Calculated properties

With transition-state theory on rev-vdW-DF2//r2SCAN+rVV10, we obtain for the reaction O-H* + Ru(tmm)(CO)3 → O-Ru(CO)3(tmm·H)* (Ru(tmm)(CO)3 = tricarbonyl(trimethylenemethane)ruthenium) at a full inhibitor layer of acetic acid (bound by AcOH + OH* → C2H3O2* + H2O; 5.4 per nm²) on a-Al2O3 with an OH site density of 7.2 sites/nm² (A = 1.11 nm², P = 10 Pa) (remark: not checked against measurements; a surface atom is drawn up, over an unknown barrier; from a constrained structure, not a true saddle; one patch of a glass that a learned potential made; the reference layer relaxed to a lower form; the slab has a lower form; with estimated vibrations) a log10 of the rate constant from the adsorbed state in s⁻¹ at 250 °C of -25.3. With HSE06 on r2SCAN geometries, we obtain for a Zn atom (neighbours O at 1.86 and 1.89 Å; nearest metal Zn at 2.65 Å; 2.22 Å from the defect) with the most spin in its sphere at an O vacancy holding one H (charge 0; as H on metal; the missing O was bonded to 1 In and 3 Zn; nearest metals Zn at 2.0 Å, Zn at 2.2 Å, Zn at 2.3 Å, In at 2.4 Å and Zn at 2.7 Å) in In-Zn-O in the amorphous phase (In:Zn at. ratio 1:2) (remark: a learned potential made the glass; it may ionize in a larger cell; this form is never the stable one in HSE06) a s-channel spin population in the atom's projector augmented-wave sphere of 0.069 electrons, a p-projected spin density integrated over the atomic PAW sphere of 0.062 electrons and an on-site d spin population (PAW sphere) of 0.017 electrons. With r2SCAN+rVV10, we obtain for rutile TiO2 codoped with 1 Al_Ti and 1 Ta_Ti per 8 f.u. ((101) film strained to lattice-match SnO2, minimum-energy configuration among those sampled, P1 space group, ideal rutile coordinate system) (remark: not checked against measurements; for one orientation of the dopants) a unit cell parameter a of 4.734 angstrom, a b lattice parameter of 4.747 angstrom, a length of lattice vector c of 2.937 angstrom, a volume per f.u. of 32.93 Å^3 and a largest deviation of α, β or γ from 90° of 3.6 degrees. With DFT (r2SCAN), we obtain for Mg/V co-substituted wurtzite AlN with cation-site fractions of 16.7% Mg and 8.33% V (σ = 0, single SQS configuration, Al36Mg8V4N48) (remark: the same calculation in r2SCAN+rVV10 missed its lab check) a k_t² of 7.7 %. With DFT (PBEsol), we obtain for 4-atom W nanocluster on adsorbate-free beta-Mo2N(001) (remark: the same calculation in r2SCAN+rVV10 missed its lab check; reactions weren't searched for, so a lower one may exist) a relative energy of the surface-bond-cleaving geometry versus the lowest-lying intact geometry of -0.61 eV. Calculations on the surface reaction TiI4(ads) + SiI3(ads) → TiI3(ads) + SiI4(ads) on Si-terminated C54 TiSi2(111) with rev-vdW-DF2 (remark: this method missed its lab check; close to its periodic image, so may depend on the cell's size) yield a barrier height from the separately adsorbed reactants of 0.80 eV. Calculations on the reaction Si-N + H2O → Si-OH + H-N of one molecule with one Si-N bond in a-SiN:H with 20 at.% H (Si44N62H26 model) (a single bond of length 1.74 Å selected for low TS energy, target Si bound to 4 N, departing N bound to 1 H plus 2 Si at 115° and 124° from the bond) with PBE0-D3(BJ) on r2SCAN+rVV10 geometries (remark: not checked against measurements; the glass is a bond-switching model) yield an initial-state energy (molecule next to the bond) referenced to the free gas and the bare glass of 0.05 eV. Calculations on the third transition state in the aqueous cleavage of the Si-O bond of Si(OH)3-OSi(OH)3 (a cluster model of SiO2) by water (helped by acetic acid) (3 further explicit waters, etchant at 1 mol/L, associative path; at this point: Si-O breaks) with B3LYP-D4/C-PCM yield a distance between the central Si and the leaving O of 2.237 angstrom and a magnitude of the imaginary vibrational frequency of 114 cm⁻¹. Calculations on Sr/Ge co-substituted wurtzite AlN with cation-site fractions of 8.33% Sr and 8.33% Ge (zero external stress, random alloy modelled by one Al40Sr4Ge4N48 SQS, no domain walls) with hybrid DFT (HSE06) (remark: not checked against measurements) yield a stiffness coefficient C11 of 333 GPa, a stiffness coefficient C12 of 127 GPa, a stiffness coefficient C13 of 107 GPa, a stiffness coefficient C33 of 329 GPa and a stiffness coefficient C44 of 99 GPa. Calculations on the reaction [C5H14NSi]* + HfCp(NMe2)3 → NMe2* + [C5H14NSi]Hf(C5H5)(NMe2)2* (HfCp(NMe2)3 = (cyclopentadienyl)tris(dimethylamido)hafnium) at a full inhibitor layer of (dimethylamino)trimethylsilane (bound by SiMe3(NMe2) → SiC5H14N* + ½ H2; 1.9 per nm²) on bare Ru(0001) slab (A = 1.57 nm², P = 10 Pa) with transition-state theory on optB88-vdW//r2SCAN+rVV10 (remark: not checked against measurements; from a constrained structure, not a true saddle; with estimated vibrations) yield a log10 of the rate constant from the adsorbed state in s⁻¹ at 250 °C of -17.0. With transition-state theory on RPBE//r2SCAN+rVV10, we obtain for the reaction O-TaCl4* + BH3 → O-TaHCl3* + BH2Cl (ligand swap with a co-reactant; following O-H* + TaCl5 → O-TaCl4* + HCl; the grafted Ta is bonded to one O and one OH of the surface) on α-cristobalite SiO2(101) with 4.9 single silanols per nm² (1.63 nm² cell) (remark: not checked against measurements; the products lie above the transition state; the saddle may be that of another motion) a log10(k/s⁻¹) from the adsorbed state at 300 °C of 8.8 and a log10(k/s⁻¹) from the adsorbed state at 400 °C of 9.8. With ωB97X-D3(BJ), we obtain for gaseous SbMe2(NCO) (name: (isocyanato)dimethylantimony) a zero-point vibrational energy (ZPVE) of 2.352 eV. Calculations on a free-standing (001) film of 6 cation layers cut from monoclinic (P21/c) HfO2 (with 2 HCl taken up on each face per 26 Å² cell) with HSE06 on r2SCAN+rVV10 geometries (remark: not checked against measurements; sensitive to the arrangement of H) yield an absolute vacuum-level difference between the two surfaces of 0.00 eV and an ionisation potential shift relative to the clean slab (measured from the bulk valence band maximum, averaged over the two faces) of 1.20 eV. Calculations on the etch step *TiF2 + *O + HF(g) + HF(g) → *TiF2-F + *O-H + HF(g) (HF splitting its H-F bond over TiF2 and O, with a second HF as the proton's relay) on fluorinated anatase TiO2(101), with 5.2 terminal F and 5.2 bridging F per nm² (supercell cross-section 1.16 nm²) with transition-state theory on r2SCAN+rVV10 (remark: not checked against measurements) yield a log10(k/s⁻¹) for barrier crossing from the adsorbed state at 25 °C of -7.0, a log10(k/s⁻¹) for barrier crossing from the adsorbed state at 250 °C of 0.7 and a log10(k/s⁻¹) for barrier crossing from the adsorbed state at 600 °C of 4.6. With r2SCAN-D4/SMD//B3LYP-D4 with 12 explicit outer waters, we obtain for the ligand substitution [Y(H2O)8]³⁺ + HO2⁻ → [Y(HO2)(H2O)6]²⁺ + 2 H2O in water (ligand, in any protonation state: peroxide) (remark: the same calculation in ωB97M-V/SMD missed its lab check; the method's mean absolute error on like measurements is 1.9 log units) a base-10 logarithm of the binding constant K at 25 °C of 5.4. With RPBE, we obtain for CrB-type niobium monoboride (remark: not checked against measurements) a G/A (ballistic) across (001) of 0.571 ×10¹⁵ S/m², a G/A (ballistic) across (100) of 0.447 ×10¹⁵ S/m², a G/A (ballistic) across (010) of 0.558 ×10¹⁵ S/m², a G/A (ballistic) across (110) of 0.462 ×10¹⁵ S/m², a G/A (ballistic) across (101) of 0.498 ×10¹⁵ S/m² and a G/A (ballistic) across (011) of 0.571 ×10¹⁵ S/m². With rev-vdW-DF2, we obtain for an adlayer of CH3C on Mo(321) (1.11 nm² cell) (remark: a forced packing, past saturation) an eΦ at an adsorbate coverage of 13.5 per nm² of 2.92 eV and a mean Bader charge per adsorbate at 13.5 per nm² of -0.74 e. With rev-vdW-DF2, we obtain for the dissociation of adsorbed CH3NH2 into adsorbed CH3NH and H on Ir(111) (remark: not checked against measurements) a surface reaction energy ΔE, each adsorbate in its own cell of 0.29 eV. With PBE0-D3(BJ)/SMD//B3LYP-D4, we obtain for the solution-phase reaction SiF(SiH3)3 + H3PO4 → HF + Si(SiH3)3(OP(O)(OH)2) with water as the solvent (purely implicit solvation in pure water, undissociated molecules at 1 M) (remark: checked against only a few measurements; the continuum hydrates HF too weakly) a ΔG at 25 °C of 29.1 kJ mol⁻¹. Calculations on Ge-H oxidation in GeH(SiH3)F-H (SiGe model cluster) by CH3COOOH(aq) (1 M etchant, +3 explicit H2O, multi-step oxidation) with LC-ωPBE-D3(BJ)/SMD//B3LYP-D4 (remark: this method missed its lab check; B3LYP-D4 and ωB97M-V disagree, so the saddle may be misplaced; ωB97M-V's barriers for Ge and SiGe are far above those from measured etch rates) yield a ΔG‡ at 25 °C (maximum rise in G from the reactants or any prior minimum) of 153.5 kJ mol⁻¹ and a base-10 logarithm of the per-bond Eyring rate in s⁻¹ at 25 °C and an etchant concentration of 1 mol L⁻¹ of -14.1. With PBE0-D3(BJ), we obtain for the gas-phase reaction Hf(NH2)(OMe)3 → Hf(OMe)3 + NH2 a d(Hf-N) to the leaving ligand in the reactant of 2.037 angstrom, a total Wiberg-Mayer bond index to the leaving ligand of 0.99, a relaxed force constant of the breaking bond of 310 N/m, a Bader fragment charge of the leaving ligand before dissociation of -0.63 e and an electronic dissociation energy to unrelaxed fragments of 448 kJ mol⁻¹. Calculations on gaseous Mo(OOSi(OSiH3)3)Cl4 with ωB97M-V//ωB97X-D3(BJ) yield a ground-state multiplicity of 2. With RPBE, we obtain for Ni(110) a work function Φ of 4.4 eV. Calculations on the gas-phase dissociative electron attachment e⁻ + Ru(NMe2) → Ru⁻ + NMe2 with PBE0-D3(BJ)//ωB97X-D3(BJ) (remark: not checked against measurements; an atom's spin-orbit lowering may be too small) yield a thermochemical onset at 0 K of 1.42 eV. Calculations on the elementary step cyclo[C(CH2CH3)(O)CHCCHCH]* → cyclo[C(CH2CH3)(O)CCCHCH]* + H* on the Rh(211) surface with r2SCAN+rVV10//rev-vdW-DF2 (remark: not checked against measurements; the slab's lower magnetic state isn't used) yield a surface reaction energy ΔE, each adsorbate in its own cell of -0.26 eV. Calculations on the Σ3 (111)[1-10] symmetric tilt grain boundary in bcc W (30-site bicrystal, 4.5 Å wide at its narrowest, GBs every 14 Å, 520 eV basis cutoff, strained along the GB normal at 0 K with lateral lattice constants fixed, ε = 0 at the pristine bicrystal length, positive = tensile) with RPBE yield a normal traction at 18% strain of 38.9 GPa, a normal traction at 21% strain of 41.2 GPa, a normal traction at 22.5% strain of 41.9 GPa and a normal traction at 23.25% strain of 42.2 GPa. With ωB97M-V//PBE0-D3(BJ), we obtain for the gas-phase reaction Ge(iBu)4 → Ge(iBu)3 + iBu a reaction enthalpy for bond cleavage at 298 K of 327.8 kJ mol⁻¹, a G(products) − G(reactants) at 298 K and 1 bar of 258 kJ mol⁻¹, a G(products) − G(reactants) at 500 K and 1 bar of 208 kJ mol⁻¹ and a G(products) − G(reactants) at 700 K and 1 bar of 159 kJ mol⁻¹. With r2SCAN+rVV10, we obtain for monoclinic P21/c HfO2 with 6.25% Al substitution on the cation sublattice and, on the O sublattice, 1.56% charge-compensating plus 1.56% uncompensated vacancies (σ = 0, single SQS configuration, Hf30Al2O62) (remark: not checked against measurements) a shortest lattice parameter of the pseudocubic cell of 5.090 angstrom, an intermediate edge length of the pseudocubic cell of 5.134 angstrom and a longest edge of the pseudocubic cell of 5.264 angstrom. With DFT (PBEsol), we obtain for CaTl3 in Pm-3m a unit-cell parameter a of 4.765 angstrom. Experiment gives it a = 4.79 Å (L1_2). With r2SCAN+rVV10, we obtain for a surface N atom (bonded to 3 Si; 1.2 Å below the surface's top heavy atom; one of 3 alike) of β-Si3N4(0001) (6.0 NH2/nm², 6.0 NH/nm²) an interatomic distance between bonded N and Si atoms of 1.73 angstrom. Calculations on SiH4 on a GaN(0001) slab with OH on three out of four top Ga atoms and H2O on the others (coverage 0.95 × 10¹⁴ cm⁻², molecular state) with RPBE-D3//r2SCAN+rVV10 (remark: not checked against measurements; the slab has an unscreened polarization field; the surface is metastable, as it has a lower form; at best metastable, as a reacted form is lower in r2SCAN+rVV10) yield an energy of adsorption, negative when adsorption is favorable of -0.19 eV. Calculations on the reaction Nb(N(CH3)2)5(g) + 2 SiH4(g) → NbSi2(s) + 5 CH3NCH2(g) + 13/2 H2(g) with RPBE//rev-vdW-DF2 (remark: this method missed its lab check, putting depositions too far uphill) yield a ΔE_elec of reaction of 3.14 eV, a ΔG_rxn (200 °C, each gas at 1 bar) of -3.49 eV, a ΔG_rxn (300 °C, each gas at 1 bar) of -4.66 eV and a ΔG_rxn (400 °C, each gas at 1 bar) of -5.85 eV.